{"formula": "PbHgO₃", "sg": "#148", "xc": "hybrid DFT (HSE06)", "calculated direct gap Eg^dir [eV]": 0.07, "calculated fundamental gap including spin–orbit effects [eV]": 0.00}
{"formula": "PbInSe₂", "sg": "#8", "xc": "r²SCAN+rVV10", "calculated direct gap Eg^dir [eV]": 0.60, "calculated fundamental gap including spin–orbit effects [eV]": 0.43}
{"formula": "MgCoCm2O6", "sg": "P21/c", "xc": "hybrid DFT (HSE06)", "calculated direct gap Eg^dir [eV]": 2.62, "calculated fundamental gap including spin–orbit effects [eV]": 2.10}
{"formula": "NaMnVO4", "sg": "Pnma", "xc": "hybrid DFT (HSE06)", "calculated direct gap Eg^dir [eV]": 3.60}
{"formula": "RaGd₂PdO₅", "sg": "#127", "xc": "DFT (r2SCAN)", "calculated direct gap Eg^dir [eV]": 2.53, "calculated fundamental gap including spin–orbit effects [eV]": 2.41}
{"formula": "Fr₂CeAgI₆", "sg": "#225", "xc": "hybrid DFT (HSE06)", "calculated direct gap Eg^dir [eV]": 3.94}
{"formula": "CaThP₂", "sg": "#166", "xc": "hybrid DFT (HSE06)", "calculated direct gap Eg^dir [eV]": 1.29, "calculated fundamental gap including spin–orbit effects [eV]": 0.77, "calculated spin-orbit-corrected direct band-gap energy [eV]": 1.18}
{"formula": "Cs6Bi4O9", "sg": "P-1", "xc": "DFT (r2SCAN)", "calculated direct gap Eg^dir [eV]": 2.86, "calculated fundamental gap including spin–orbit effects [eV]": 2.76}
{"formula": "Li₃GaAl₂O₆", "sg": "#12", "xc": "hybrid DFT (HSE06)", "calculated direct gap Eg^dir [eV]": 7.47, "calculated fundamental gap including spin–orbit effects [eV]": 7.19}
{"formula": "RbAcSnS₄", "sg": "#11", "xc": "hybrid DFT (HSE06)", "calculated direct gap Eg^dir [eV]": 3.34, "calculated fundamental gap including spin–orbit effects [eV]": 3.27, "calculated spin-orbit-corrected direct band-gap energy [eV]": 3.33}
{"formula": "CuAl3As2Se2", "sg": "P-4m2", "xc": "hybrid DFT (HSE06)", "calculated direct gap Eg^dir [eV]": 2.03, "calculated fundamental gap including spin–orbit effects [eV]": 2.01}
{"formula": "NiSnSbO₆", "sg": "#15", "xc": "hybrid DFT (HSE06)", "calculated direct gap Eg^dir [eV]": 1.69, "calculated fundamental gap including spin–orbit effects [eV]": 1.54}
{"formula": "Sr₂SBr₂", "sg": "#164", "xc": "hybrid DFT (HSE06)", "calculated direct gap Eg^dir [eV]": 5.00, "calculated fundamental gap including spin–orbit effects [eV]": 4.49}
{"formula": "KTlFe₂Br₈", "sg": "#2", "xc": "hybrid DFT (HSE06)", "calculated direct gap Eg^dir [eV]": 2.96, "calculated fundamental gap including spin–orbit effects [eV]": 2.90}
{"formula": "Tl₂PuSbTe₄", "sg": "#10", "xc": "hybrid DFT (HSE06)", "calculated direct gap Eg^dir [eV]": 1.09}
{"formula": "MgSb₂F₁₂", "sg": "#2", "xc": "GW (G0W0@r²SCAN)", "calculated direct gap Eg^dir [eV]": 9.67, "quasiparticle weight at the valence band maximum": 0.80, "quasiparticle weight at the conduction band minimum": 0.87, "calculated fundamental gap including spin–orbit effects [eV]": 9.66, "calculated spin-orbit-corrected direct band-gap energy [eV]": 9.68}